{"formula": "Nb₅Se₄", "sg": "I4/m", "xc": "LDA", "remark": "doubtful: it includes the strain energy of another functional's geometry", "enthalpy of formation [eV/atom]": -0.77}
{"formula": "Ti₆Al₂PN", "sg": "C2/m", "xc": "LDA", "remark": "doubtful: it includes the strain energy of another functional's geometry", "enthalpy of formation [eV/atom]": -0.87}
{"formula": "RuCo₂Ni₃Cu₂", "sg": "C2/m", "xc": "r²SCAN", "enthalpy of formation [eV/atom]": 0.12}
{"formula": "ZrSnS₄", "sg": "Cm", "xc": "r2SCAN+D3(BJ)", "enthalpy of formation [eV/atom]": -1.17}